Simulation summary

Q: What does r2SCAN give for Cl incorporated on the O sublattice (4-fold site) in KNaTa2O6 in P4/mmm (on 1 of 24 sublattice sites) (remark: doubtful: it includes the strain energy of another functional's geometry)?
A: The substitution energy is 3.99 eV.

Task: estimate the WC result for a neutral Pb-site vacancy (site 2 of 2) in Pb3Se2Te in Immm (30-site supercell, all Δμ = 0 relative to the elemental phases) (remark: doubtful: it includes the strain energy of another functional's geometry).
Answer: energy of formation 2.10 eV